DFT results

| Compound | Symmetry | Method | Debye characteristic temperature from elastic data [K] |
|---|---|---|---|
| In2Al3P2As3 | C2 | PET-OMAD-S (machine-learned potential) | 325.3 |
| Pd4Te | P-421c, tetragonal | DFT-PBEsol | 221.1 |
| ZrWGe | Pnma | DFT-PBEsol | 386.2 |
| NbCr6Sn3Ge3 | P3m1, trigonal | MACE-MPA-0 (machine-learned potential) | 317.6 |
| CdHgIn8Sb8Se2 | Cm, monoclinic | PET-OMat-S (machine-learned potential) | 174.8 |
| CdSc2In | C2/m, monoclinic | DFT-r2SCAN | 282.2 |
| InAgCu6Ni4Sn4 | C2/m, monoclinic | PET-OMat-S (machine-learned potential) | 242.4 |
| CaIrRu | Imma, orthorhombic | DFT-r2SCAN | 269.8 |
| NbMo5 | C2/m, monoclinic | DFT-PBEsol | 456.4 |
| KRb5Br6 | Cm, monoclinic | DFT-r2SCAN | 139.1 |
| Rh3Ru5 | P2/m | SevenNet-0 (machine-learned potential) | 249.8 |
| Mo5Ag | C2/m, monoclinic | DFT-PBEsol | 403.5 |
| Ba2Sr2S3O | I4/mmm, tetragonal | SG4 | 290.0 |
| HfZr3Ir4Sb4 | P-42m, tetragonal | PET-OMat-S (machine-learned potential) | 287.7 |
| MgCd3SeTe3 | P3m1, trigonal | DFT-PBEsol | 164.9 |
| Ba3Sr3ZrO8 | C2/m, monoclinic | DFT-r2SCAN | 376.2 |